Computed values

According to optB88-vdW, ordered Mo0.25W0.75Te2 (Cc) has a near-Fermi-level density of states (DOS, window half-width ≈ 0.4 eV) of 0.269 states/eV per atom.
At the HSEsol level, Li7Mg5Ni4Ag2 (Cm) (-1% biaxial strain in the (001) plane) shows a near-Fermi-level density of states (DOS, window half-width ≈ 0.4 eV) of 0.314 states/eV per atom.
According to r2SCAN meta-GGA, Co3Ag6Sn2Bi (P3m1) has a near-Fermi-level density of states (DOS, window half-width ≈ 0.4 eV) of 0.476 states/eV per atom, a spin polarization P close to the Fermi level of -30.57 % and a maximum local spin moment of 1.799 μ_B.
According to r2SCAN meta-GGA, Ti5Co6Ni (Immm) (+2.25% shear strain between [010] and [100]) has a near-Fermi-level density of states (DOS, window half-width ≈ 0.4 eV) of 0.738 states/eV per atom, a ΔE vs. the undeformed cell of 1.413 meV atom⁻¹ and a σ_shear of 1.648 GPa.
At the HSE06 hybrid DFT level, Li9Mg2CdO3 (P-3m1) shows a near-Fermi-level density of states (DOS, window half-width ≈ 0.4 eV) of 0.346 states/eV per atom.
According to DFT (PBEsol), Y4AsSb2Se (Imma) (Imma order with 46% unlike pairs) has a near-Fermi-level density of states (DOS, window half-width ≈ 0.4 eV) of 0.267 states/eV per atom and an energy difference ΔE with respect to the P2/m ordered configuration of -0.025 meV atom⁻¹.
According to TM, RhGa2O6 (Pnnm) has a near-Fermi-level density of states (DOS, window half-width ≈ 0.4 eV) of 0.556 states/eV per atom.
According to vdW-DF3-opt2, TiCoSi (Pnma) (+2% uniaxial strain along [100]) has a near-Fermi-level density of states (DOS, window half-width ≈ 0.4 eV) of 0.757 states/eV per atom.
At the rVV10 level, C10H12Cl2AuN4O2 (P-1) (remark: doubtful: a missing or small moment may come from starting with too little spin, or none) shows a near-Fermi-level density of states (DOS, window half-width ≈ 0.4 eV) of 0.089 states/eV per atom.
At the r2SCAN meta-GGA level, RhNiSi3Ge (Cm) (remark: doubtful: the average over energy may be far from the value at the Fermi level itself, and can even change the other way) shows a near-Fermi-level density of states (DOS, window half-width ≈ 0.4 eV) of 0.232 states/eV per atom.
According to DFT (PBEsol), CrWMo2C2N2 (P-3m1) has a near-Fermi-level density of states (DOS, window half-width ≈ 0.4 eV) of 0.360 states/eV per atom.
At the DFT (PBEsol) level, Sc8Ru6CoRh (Cmmm) (+1.5% uniaxial strain along [010]) shows a near-Fermi-level density of states (DOS, window half-width ≈ 0.4 eV) of 0.788 states/eV per atom, a ΔE vs. the undeformed cell of 2.412 meV atom⁻¹ and a tension-positive uniaxial stress of 3.126 GPa.
At the r2SCAN+rVV10+SOC level, Ru4CoIr7 (C2) (-2.4% uniaxial strain along [010]) shows a near-Fermi-level density of states (DOS, window half-width ≈ 0.4 eV) of 0.937 states/eV per atom.
According to DFT-LDA, La2Co2SiGeP2 (P21/m) (spins ferromagnetic) has a near-Fermi-level density of states (DOS, window half-width ≈ 0.4 eV) of 0.614 states/eV per atom and a maximum local spin moment of 0.000 μ_B.
At the HSE06 hybrid DFT level, VAg4 (C2/m) shows a near-Fermi-level density of states (DOS, window half-width ≈ 0.4 eV) of 0.266 states/eV per atom and a maximum local spin moment of 2.698 μ_B.
At the r2SCAN meta-GGA level, SrPdIn3Ga (Cm) (-1.5% uniaxial strain along [010]) shows a near-Fermi-level density of states (DOS, window half-width ≈ 0.4 eV) of 0.368 states/eV per atom.
According to HSE06 hybrid DFT, Pt10NiPd (Cm) has a near-Fermi-level density of states (DOS, window half-width ≈ 0.4 eV) of 0.729 states/eV per atom, a spin polarization P close to the Fermi level of -25.01 % and a maximum local spin moment of 1.523 μ_B.
According to v2-sregTM, Sr6AgPt (R-3) has a near-Fermi-level density of states (DOS, window half-width ≈ 0.4 eV) of 0.805 states/eV per atom.
According to r2SCAN+D3(BJ), ordered Hf0.25Zr0.75S0.25Te1.75 (P3m1) (at 4.5 GPa) has a near-Fermi-level density of states (DOS, window half-width ≈ 0.4 eV) of 0.283 states/eV per atom.
According to DFT (PBEsol), In7Zn5 (Pmm2) (on the lattice of In7Sn5) (remark: doubtful) has a near-Fermi-level density of states (DOS, window half-width ≈ 0.4 eV) of 0.453 states/eV per atom.
According to DFT (PBEsol), Cu2ZnGeS4 (Ama2) (-1.5% biaxial strain in the (100) plane) has a near-Fermi-level density of states (DOS, window half-width ≈ 0.4 eV) of 0.319 states/eV per atom, a ΔE vs. the undeformed cell of 2.517 meV atom⁻¹ and an average in-plane normal stress (+ tensile, − compressive) of -1.352 GPa.
According to r2SCAN+rVV10, Cr3MnSe8 (R-3m) (-4.5% biaxial strain in the (0001) plane, other dimensions held) has a near-Fermi-level density of states (DOS, window half-width ≈ 0.4 eV) of 0.398 states/eV per atom, a spin polarization P close to the Fermi level of 60.94 %, a maximum local spin moment of 3.203 μ_B, a ΔE vs. the undeformed cell of 38.98 meV atom⁻¹ and an average in-plane normal stress (+ tensile, − compressive) of -7.199 GPa.
At the HSE06 hybrid DFT level, Ga2B4N3P3 (P3m1) shows a near-Fermi-level density of states (DOS, window half-width ≈ 0.4 eV) of 0.089 states/eV per atom.
At the AM05 level, Pd4CuNiIn6 (I4/mmm) shows a near-Fermi-level density of states (DOS, window half-width ≈ 0.4 eV) of 0.316 states/eV per atom.